Computed values

CH$_{2}$CHCHCCH$_{2}$(a) → CH$_{2}$CCHCCH$_{2}$(a) + H(a) on the Mo(111) facet
functional: r2SCAN+rVV10//rev-vdW-DF2
remark: the same calculation in rev-vdW-DF2 missed its lab check
forward barrier E$_{a}$,fwd, referenced to the adsorbed reactant: 0.49 eV
saddle-point energy with respect to the gaseous reactant: -3.60 eV

CH$_{3}$C(O)$_{2}$CHC(CH)O(a) → CH$_{3}$C(O)$_{2}$CC(CH)O(a) + H(a) on the Ru(10$\bar{1}$5) facet
functional: rev-vdW-DF2
remark: this method missed its lab check
forward barrier E$_{a}$,fwd, referenced to the adsorbed reactant: 0.52 eV